With r²SCAN, we obtain for the KNO2 (001) surface [P21/c] (13.4 Å film) an ionisation energy of 5.4 eV. With r²SCAN, we obtain for the Sn3GeSi2 (010) surface [Cm] (4.2 Å film, hydrogen-capped) an ionisation energy of 5.1 eV. With HSE06, we obtain for the (110) surface of BaVS3 [Cmc21] (17.2 Å film) (remark: doubtful) an ionisation energy of 4.4 eV. Calculations on a sheet of ZrS2Br2 [P-1] (4 layers) with rev-vdW-DF2 (remark: doubtful: the cell may not be fully relaxed) yield an ionisation energy of 6.2 eV. Calculations on the La2OSe2 (110) surface [Cmc21] (16.1 Å film) with HISS yield an ionisation energy of 5.7 eV. Calculations on the PtTl2Cl5Br (100) surface [I4mm] (13.8 Å film) with r2SCAN+rVV10 yield an ionisation energy of 7.1 eV. Calculations on a (100) film of CaAl2Se4 (about 7 Å thick (on the ordered crystal's own axes)) with TASK yield an ionisation energy of 6.6 eV. Calculations on the RhZnF6 (10-10) surface [R-3] (4.3 Å film) with r²SCAN yield an ionisation energy of 8.8 eV. Calculations on Zn substituting for Ga in a sheet of In3GaSe3S (1 in 4) with HSE06 (remark: doubtful) yield an ionisation energy of 6.2 eV. With TASK, we obtain for a 2D sheet of Zr3S3Se2Te [Cm] (1 layer) (remark: doubtful) an ionisation energy of 5.4 eV. With r²SCAN, we obtain for the CdBa2Sb2 (100) surface [Cmc21] (9.7 Å film) an ionisation energy of 3.7 eV. Calculations on the AgBO2 (001) surface [C2/c] (3.8 Å film) with HSE12 yield an ionisation energy of 7.6 eV. Calculations on the TlK2Cl3 (001) surface [Immm] (6.7 Å film) with PBEsol yield an ionisation energy of 4.8 eV. With r²SCAN, we obtain for the (110) surface of CdSn4Te5 [I4] (7.0 Å film) an ionisation energy of 4.5 eV. Calculations on the LuHOSe (010) surface [P21/m] (7.8 Å film) with AM05 yield an ionisation energy of 4.7 eV. Calculations on the TiLaO3 (001) surface [C2/m] (11.7 Å film) with HSE06 yield an ionisation energy of 2.7 eV.